First-principles data

an optimally tuned hybrid (PBE-based, with a spin-orbit correction) run on SbAs₃Se₆ (P2₁/m) finished: computed Eg^dir − Eg (optimally tuned hybrid) = 0.12 eV
G0W0 from r2SCAN run on Sr2SeBr2 (P-3m1), start: r²SCAN finished: smallest vertical quasi-particle gap at the G₀W₀ level with an r²SCAN reference = 5.79 eV, r2SCAN-based G0W0 direct–fundamental gap difference = 0.38 eV